- tetragonal TiRu$_{2}$Ni in P4/mmm: DFT-r2SCAN electronic density of states near the Fermi level (within about 0.2 eV) 0.932 states/eV per atom, mean Fermi velocity ⟨v$_{F}$⟩ 4.114 10⁵ m/s